rev-vdW-DF2 gives BiMe3 adsorbed on bare Cu(111) (undissociated, 1.14 molecules/nm²) a shortest bond length between an Bi atom of the adsorbate and an Cu atom of the surface of 2.87 angstrom.